First-principles data

r2SCAN+rVV10 on rescaled rev-vdW-DF2 geometries gives one copper atom incorporated on the iridium sublattice of IrSi at 0.6 Å below the silicon-terminated (011) face (crystal axes b, a, c in order of increasing length) (remark: the same calculation in rev-vdW-DF2 missed its lab check on pure metals) a Cu-for-Ir substitution energy vs. solid copper and iridium of 0.71 eV and a solute segregation energy (zero at the corresponding site 3.5 Å deep, negative where this site is more stable) of -0.07 eV. r2SCAN+rVV10 on rescaled rev-vdW-DF2 geometries predicts that Ru-doped Pd(100) (one substitutional dopant, site 1.9 Å below the surface) (remark: the same calculation in rev-vdW-DF2 missed its lab check on pure metals) has a Ru-for-Pd substitution energy vs. solid ruthenium and palladium of 0.51 eV and a solute segregation energy (zero at the corresponding site 3.9 Å deep, negative where this site is more stable) of 0.03 eV. RPBE on rescaled rev-vdW-DF2 geometries predicts that I in place of one Ti atom 4.5 Å below the Si-terminated C49-TiSi2(021) surface (axes a < c < b, I relaxes off the site) (remark: the same calculation in rev-vdW-DF2 missed its lab check on pure metals; the real surface would probably be partly covered by its own adatoms; a host atom moved far off its site; metastable, as a structure with a displaced host atom lies over 1 eV lower) has an E_f(I_Ti) vs. HI(g) − 0.5 H2(g) and solid Ti of 6.80 eV. r2SCAN+rVV10 on rescaled rev-vdW-DF2 geometries gives Ni in place of one Cu atom 2.1 Å below the Cu(111) surface (remark: the same calculation in rev-vdW-DF2 missed its lab check on pure metals) an E_sub (Ni replacing Cu, vs. solid Cu and FM solid Ni) of 0.05 eV and a solute segregation energy (zero at the corresponding site 4.1 Å deep, negative where this site is more stable) of 0.06 eV. RPBE on rescaled rev-vdW-DF2 geometries gives Mg substituting for one Si atom at a depth of 5.1 Å in Si-terminated PtSi(011) (crystal axes b, a, c in order of increasing length) (remark: the same calculation in rev-vdW-DF2 missed its lab check on pure metals) a Mg-for-Si substitution energy vs. solid magnesium and silicon of -0.42 eV. BEEF-vdW on rescaled rev-vdW-DF2 geometries gives Pt substituting for one Si atom at a depth of 3.0 Å in Si-terminated NiSi2(111) (remark: the same calculation in rev-vdW-DF2 missed its lab check on pure metals) a Pt-for-Si substitution energy vs. solid platinum and silicon of -0.41 eV and a solute segregation energy (zero at the corresponding site 4.6 Å deep, negative where this site is more stable) of 0.20 eV. rev-vdW-DF2 predicts that stepped Ru(10-15) with one Ru atom at a depth of 2.3 Å replaced by N (N shifts off the site during geometry optimization) (remark: this method missed its lab check on pure metals) has a substitutional impurity formation energy (μ_N set by gaseous NH3 minus 3/2 H2, μ_Ru by bulk solid Ru) of 2.06 eV and a solute segregation energy (zero at the corresponding site 3.9 Å deep, negative where this site is more stable) of -1.56 eV. rev-vdW-DF2 gives In in place of one Nb atom 4.1 Å below the Si-terminated NbSi2(10-12) surface (remark: this method missed its lab check on pure metals) a substitutional impurity formation energy (μ_In set by gaseous InH3 minus 3/2 H2, μ_Nb by bulk solid Nb) of 2.07 eV. RPBE on rescaled rev-vdW-DF2 geometries predicts that C in place of one Rh atom 4.3 Å below the Rh(111) surface (C relaxes off the site) (remark: the same calculation in rev-vdW-DF2 missed its lab check on pure metals) has a C-on-Rh formation energy E_form (chemical potentials: gas-phase CH4 − 2 H2 for C, elemental solid for Rh) of 3.73 eV. rev-vdW-DF2 predicts that B-doped W(110) (one substitutional dopant, site 2.2 Å below the surface) (B shifts off the site during geometry optimization) (remark: this method missed its lab check on pure metals) has a substitutional impurity formation energy (μ_B set by gaseous BH3 minus 3/2 H2, μ_W by bulk solid W) of 1.42 eV and a solute segregation energy (zero at the corresponding site 4.4 Å deep, negative where this site is more stable) of -0.05 eV. BEEF-vdW on rescaled rev-vdW-DF2 geometries gives Br substituting for one Si atom at a depth of 1.5 Å in Si-terminated CoSi2(111) (remark: the same calculation in rev-vdW-DF2 missed its lab check on pure metals; the thin clean slab is slightly more stable with its upper planes slid; metastable, as the impurity lies over 1 eV lower away from the site) an E_f(Br_Si) vs. HBr(g) − 0.5 H2(g) and solid Si of 3.45 eV and a solute segregation energy (zero at the corresponding site 6.1 Å deep, negative where this site is more stable) of 0.03 eV. r2SCAN+rVV10 on rescaled rev-vdW-DF2 geometries gives Br-doped Mo(110) (one substitutional dopant, site 4.4 Å below the surface) (remark: the same calculation in rev-vdW-DF2 missed its lab check on pure metals) an E_f(Br_Mo) vs. HBr(g) − 0.5 H2(g) and solid Mo of 3.87 eV. rev-vdW-DF2 gives one bromine atom incorporated in MnP-type RhSi at the silicon lattice site 2.6 Å below the (011) surface terminated by silicon (crystal axes b, a, c in order of increasing length) (remark: this method missed its lab check on pure metals) an E_f(Br_Si) vs. HBr(g) − 0.5 H2(g) and solid Si of 3.72 eV. BEEF-vdW on rescaled rev-vdW-DF2 geometries gives F replacing one Ni atom at a depth of 4.4 Å in Ni-terminated δ-Ni2Si(100) (crystal axes b, a, c in order of increasing length) (remark: the same calculation in rev-vdW-DF2 missed its lab check on pure metals; the clean slab may be magnetic) an energy to replace nickel with fluorine, using ferromagnetic solid nickel and gas-phase HF minus ½ H2 as reservoirs of 3.19 eV. BEEF-vdW on rescaled rev-vdW-DF2 geometries predicts that the As_Ir defect 4.4 Å beneath the Al/Ir-terminated (110) surface of IrAl (remark: the same calculation in rev-vdW-DF2 missed its lab check on pure metals) has a substitutional impurity formation energy (μ_As set by gaseous AsH3 minus 3/2 H2, μ_Ir by bulk solid Ir) of 2.90 eV. RPBE on rescaled rev-vdW-DF2 geometries gives niobium replacing one aluminum atom in the outermost layer of the (111) surface of Al3Sc terminated by aluminum and scandium (remark: the same calculation in rev-vdW-DF2 missed its lab check on pure metals) a Nb-for-Al substitution energy vs. solid niobium and aluminum of 1.45 eV and a solute segregation energy (zero at the corresponding site 4.9 Å deep, negative where this site is more stable) of 0.38 eV. r2SCAN+rVV10 on rescaled rev-vdW-DF2 geometries gives Ge substituting for one Al atom at a depth of 5.7 Å in Al-terminated NiAl(100) (remark: the same calculation in rev-vdW-DF2 missed its lab check on pure metals; the clean slab may be magnetic) a Ge-for-Al substitution energy vs. solid germanium and aluminum of 1.13 eV. r2SCAN+rVV10 on rescaled rev-vdW-DF2 geometries predicts that one oxygen atom incorporated on the silicon sublattice of ScSi at 5.4 Å below the scandium-terminated (010) face (axes c < a < b, O relaxes off the site) (remark: the same calculation in rev-vdW-DF2 missed its lab check on pure metals) has a substitutional formation energy E_f (μ_O from gaseous H2O minus H2, μ_Si from bulk solid Si) of 0.06 eV. BEEF-vdW on rescaled rev-vdW-DF2 geometries predicts that N in place of one Ta atom 3.7 Å below the N-terminated ε-TaN(10-11) surface (N shifts off the site during geometry optimization) (remark: the same calculation in rev-vdW-DF2 missed its lab check on pure metals; metastable, as a structure with a displaced host atom lies over 1 eV lower) has a substitutional impurity formation energy (μ_N set by gaseous NH3 minus 3/2 H2, μ_Ta by bulk solid Ta) of 6.52 eV. r2SCAN+rVV10 on rescaled rev-vdW-DF2 geometries predicts that Al-terminated γ-TiAl(110) with one Ti atom replaced by P at a depth of 4.2 Å (Miller indices refer to the four-atom cell) (remark: the same calculation in rev-vdW-DF2 missed its lab check on pure metals; the slab may have a lower magnetic state) has a substitutional impurity formation energy (μ_P set by gaseous PH3 minus 3/2 H2, μ_Ti by bulk solid Ti) of -0.27 eV. r2SCAN+rVV10 on rescaled rev-vdW-DF2 geometries predicts that Pt_Mo in MoSi2(112) (tetragonal, Si-terminated, site depth 3.1 Å) (remark: the same calculation in rev-vdW-DF2 missed its lab check on pure metals) has a Pt-for-Mo substitution energy vs. solid platinum and molybdenum of 1.13 eV and a solute segregation energy (zero at the corresponding site 5.0 Å deep, negative where this site is more stable) of -0.44 eV. r2SCAN+rVV10 on rescaled rev-vdW-DF2 geometries gives the Si-terminated tetragonal WSi2(112) surface with one Si atom at 2.5 Å depth replaced by B (remark: the same calculation in rev-vdW-DF2 missed its lab check on pure metals) a substitutional impurity formation energy (μ_B set by gaseous BH3 minus 3/2 H2, μ_Si by bulk solid Si) of 0.02 eV and a solute segregation energy (zero at the corresponding site 4.4 Å deep, negative where this site is more stable) of -0.70 eV. RPBE on rescaled rev-vdW-DF2 geometries predicts that a substitutional As atom in the topmost atomic layer of the stepped Ir(211) surface (remark: the same calculation in rev-vdW-DF2 missed its lab check on pure metals) has a substitutional impurity formation energy (μ_As set by gaseous AsH3 minus 3/2 H2, μ_Ir by bulk solid Ir) of -2.02 eV and a solute segregation energy (zero at the corresponding site 4.6 Å deep, negative where this site is more stable) of -3.23 eV. BEEF-vdW on rescaled rev-vdW-DF2 geometries gives substitutional Hf at the Co site 3.0 Å below the Co/Si-terminated CoSi(100) surface (remark: the same calculation in rev-vdW-DF2 missed its lab check on pure metals; the clean slab may be magnetic) a Hf_Co defect formation energy (μ_Hf from solid Hf, μ_Co from ferromagnetic bulk Co) of 1.70 eV. r2SCAN+rVV10 on rescaled rev-vdW-DF2 geometries gives the O_Rh defect 4.3 Å beneath the Al/Rh-terminated (110) surface of RhAl (O shifts off the site during geometry optimization) (remark: the same calculation in rev-vdW-DF2 missed its lab check on pure metals; run without spin, though it may be magnetic) a substitutional formation energy E_f (μ_O from gaseous H2O minus H2, μ_Rh from bulk solid Rh) of 3.05 eV. BEEF-vdW on rescaled rev-vdW-DF2 geometries predicts that one Si atom occupying the Ni lattice site 1.7 Å below the Ni/Si-terminated (111) face of NiSi (crystal axes b, a, c in order of increasing length) (remark: the same calculation in rev-vdW-DF2 missed its lab check on pure metals; metastable, as the impurity lies lower away from the site) has a Si_Ni defect formation energy (μ_Si from solid Si, μ_Ni from ferromagnetic bulk Ni) of 1.93 eV and a solute segregation energy (zero at the corresponding site 4.0 Å deep, negative where this site is more stable) of -0.36 eV. BEEF-vdW on rescaled rev-vdW-DF2 geometries predicts that Cu substituting for one Si atom at a depth of 4.2 Å in Si-terminated TaSi2(10-12) (remark: the same calculation in rev-vdW-DF2 missed its lab check on pure metals) has a Cu-for-Si substitution energy vs. solid copper and silicon of 1.33 eV. r2SCAN+rVV10 on rescaled rev-vdW-DF2 geometries predicts that substitutional Si at the Al site 4.2 Å below the Al/Ru-terminated RuAl(110) surface (remark: the same calculation in rev-vdW-DF2 missed its lab check on pure metals; the slab may have a lower magnetic state) has a Si-for-Al substitution energy vs. solid silicon and aluminum of -0.42 eV. PBEsol on r2SCAN geometries predicts that substitutional ruthenium on an copper site in a-Cu50Ta50 (sample mean, one value per site) (remark: not checked against measurements; a learned potential made the glass; only 2 sites gave a value) has an E_f of the substitutional defect relative to bulk Ru and bulk Cu of -0.59 eV. r2SCAN+rVV10 on rescaled rev-vdW-DF2 geometries predicts that one nickel atom incorporated on the tantalum sublattice of Al3Ta at 4.0 Å below the aluminum-terminated (110) face (remark: the same calculation in rev-vdW-DF2 missed its lab check on pure metals) has an E_sub (Ni replacing Ta, vs. solid Ta and FM solid Ni) of 1.18 eV. r2SCAN+rVV10 on rescaled rev-vdW-DF2 geometries predicts that Si in place of one Ti atom 4.0 Å below the Al-terminated Al3Ti(110) surface (Si relaxes off the site) (remark: the same calculation in rev-vdW-DF2 missed its lab check on pure metals) has a Si-for-Ti substitution energy vs. solid silicon and titanium of 2.36 eV. PBEsol on r2SCAN geometries gives substitutional silver on an titanium site in a-TiN (sample mean, one value per site) (remark: not checked against measurements; a learned potential made the glass) an E_f of the substitutional defect relative to bulk Ag and bulk Ti of 4.36 eV.